Calculated properties

Calculations on In1 La1 Se2 (space group Pmn21, #31) with optB88-vdW yield a directional harmonic mean hole mass ⟨1/mh*⟩⁻¹ of 0.292 mₑ.

Calculations on Cs3Ta2BiO9 (space group P-3m1) with r2SCAN (remark: doubtful) yield a directional harmonic mean hole mass ⟨1/mh*⟩⁻¹ of 1.433 mₑ.

With r2SCAN, we obtain for Ga2 N6 Sc3 Y1 (space group P2/m, #10) a directional harmonic mean hole mass ⟨1/mh*⟩⁻¹ of 0.341 mₑ.

Calculations on Cd1 Ga1 Sb1 Te1 (space group R3m, #160) with r2SCAN (remark: doubtful: the gap is so narrow that the bands may be inverted) yield a directional harmonic mean hole mass ⟨1/mh*⟩⁻¹ of 0.058 mₑ.

With r2SCAN, we obtain for La1 O8 Si2 Ta1 (space group I-4m2, #119) a directional harmonic mean hole mass ⟨1/mh*⟩⁻¹ of 1.249 mₑ.

With TASK, we obtain for Cu3 K1 O2 (space group P-3m1, #164) (remark: doubtful) a directional harmonic mean hole mass ⟨1/mh*⟩⁻¹ of 0.973 mₑ.

With r2SCAN, we obtain for As1 Ga3 S3 Sb2 Zn3 (space group Cm, #8) a directional harmonic mean hole mass ⟨1/mh*⟩⁻¹ of 0.169 mₑ, a maximum zone-centre vibrational frequency of the computational cell of 311.1 1/cm and a mixing enthalpy with respect to R3m ZnGaAsS and R3m ZnGaSbS of 2.988 meV atom⁻¹.

Calculations on Hf1 Pt4 Sb4 Ti2 (space group I-42m, #121) with BEEF-vdW (remark: doubtful) yield a directional harmonic mean hole mass ⟨1/mh*⟩⁻¹ of 0.737 mₑ.

With HSE06, we obtain for Li2MgCl2Br2 (space group Cmmm) (remark: doubtful) a directional harmonic mean hole mass ⟨1/mh*⟩⁻¹ of 1.102 mₑ.

Calculations on Br4 Ga1 I2 Mg1 Tl1 (space group C2, #5) with AM05 yield a directional harmonic mean hole mass ⟨1/mh*⟩⁻¹ of 0.855 mₑ.

With r2SCAN+rVV10, we obtain for CsVOBr3Cl (space group P1) (remark: doubtful: two programs disagree under rVV10) a directional harmonic mean hole mass ⟨1/mh*⟩⁻¹ of 2.773 mₑ.

With LDA, we obtain for Ba2 F6 Pb1 (space group Immm, #71) a directional harmonic mean hole mass ⟨1/mh*⟩⁻¹ of 3.091 mₑ.

Calculations on Al1 Na1 Se4 Sn1 (space group I-4, #82) with MS1 (remark: doubtful) yield a directional harmonic mean hole mass ⟨1/mh*⟩⁻¹ of 2.049 mₑ.

Calculations on ordered Cd0.5Mg0.5S0.25Te0.25Se0.5 (space group Amm2, #38) with r2SCAN yield a directional harmonic mean hole mass ⟨1/mh*⟩⁻¹ of 0.415 mₑ, a maximum zone-centre vibrational frequency of the computational cell of 312.7 1/cm and a mixing enthalpy with respect to Amm2 Cd2Mg2SSe3 and Amm2 Cd2Mg2STe3 of 15.34 meV atom⁻¹.

With PBEsol, we obtain for Al4 Cd1 Sb4 Se1 (space group R3m, #160) a directional harmonic mean hole mass ⟨1/mh*⟩⁻¹ of 0.186 mₑ.

With PBEsol, we obtain for K2MgBrClI2 (space group Immm) a directional harmonic mean hole mass ⟨1/mh*⟩⁻¹ of 1.064 mₑ, a shear modulus (VRH average) of 8.45 GPa, an isotropic Young's modulus in the Voigt–Reuss–Hill (VRH) scheme of 21.92 GPa, a maximum zone-centre vibrational frequency of the computational cell of 280.1 1/cm, a Poisson's ratio νH in the Hill approximation of 0.298 and a polycrystalline P-wave velocity of 2.941 km/s.

Calculations on Ge1 Mg1 S2 (space group R-3m, #166) with TASK yield a directional harmonic mean hole mass ⟨1/mh*⟩⁻¹ of 0.459 mₑ.

Calculations on ordered Cu2SiS2Te0.5Se0.5 (space group Cm, #8) with PBEsol+D3 yield a directional harmonic mean hole mass ⟨1/mh*⟩⁻¹ of 0.337 mₑ.

Calculations on MgZnSe2 (space group Pmn21) with LDA yield a directional harmonic mean hole mass ⟨1/mh*⟩⁻¹ of 0.346 mₑ and a mixing enthalpy with respect to P42/mnm MgSe and P42/mnm ZnSe of 17.61 meV atom⁻¹.

With r2SCAN, we obtain for ordered Sc0.5In0.25Al0.25N (space group C2/m, #12) a directional harmonic mean hole mass ⟨1/mh*⟩⁻¹ of 0.656 mₑ.

Calculations on SrCa2P2 (space group P-3m1) with r2SCAN yield a directional harmonic mean hole mass ⟨1/mh*⟩⁻¹ of 0.787 mₑ.

With PBEsol, we obtain for ordered Ga0.5Al0.5N (space group P3m1, #156) (at p = 12 GPa) a directional harmonic mean hole mass ⟨1/mh*⟩⁻¹ of 0.718 mₑ.

Calculations on C2 Hf1 Si1 (space group P63mc, #186) with LDA yield a directional harmonic mean hole mass ⟨1/mh*⟩⁻¹ of 0.349 mₑ.

Calculations on Al1 Ir1 Ru1 Zr1 (space group F-43m, #216) with r2SCAN+rVV10 (remark: doubtful: the gap is so narrow that the bands may be inverted) yield a directional harmonic mean hole mass ⟨1/mh*⟩⁻¹ of 0.111 mₑ.

Calculations on ordered In0.5Ga0.125Al0.375As (space group P-4m2, #115) with r2SCAN yield a directional harmonic mean hole mass ⟨1/mh*⟩⁻¹ of 0.147 mₑ.

With rSCAN, we obtain for CsNaTeBr4Cl2 (space group C2) (remark: doubtful) a directional harmonic mean hole mass ⟨1/mh*⟩⁻¹ of 5.357 mₑ.

Calculations on Ba3 Cd1 O4 (space group Cmmm, #65) with LDA (remark: doubtful) yield a directional harmonic mean hole mass ⟨1/mh*⟩⁻¹ of 0.859 mₑ.

Calculations on Ba2Ca2SiGeTe8 (space group Pm) with r2SCAN yield a directional harmonic mean hole mass ⟨1/mh*⟩⁻¹ of 0.452 mₑ.

With BEEF-vdW, we obtain for Cu4 Te4 Zr1 (space group I-42m, #121) a directional harmonic mean hole mass ⟨1/mh*⟩⁻¹ of 0.627 mₑ.

With PBEsol, we obtain for Ba2 H2 Se1 (space group P-3m1, #164) a directional harmonic mean hole mass ⟨1/mh*⟩⁻¹ of 0.633 mₑ, a shear modulus (VRH average) of 18.86 GPa, an isotropic Young's modulus in the Voigt–Reuss–Hill (VRH) scheme of 47.76 GPa, an elastic stiffness constant C11 of 56.80 GPa and an elastic stiffness constant C12 of 19.18 GPa.

Calculations on TaIrCoAl (space group R3m) with MS1 (remark: doubtful) yield a directional harmonic mean hole mass ⟨1/mh*⟩⁻¹ of 1.720 mₑ.

With r2SCAN+D3(BJ), we obtain for ordered BeZn0.5Cd0.5Se2 (space group Pc, #7) a directional harmonic mean hole mass ⟨1/mh*⟩⁻¹ of 0.435 mₑ.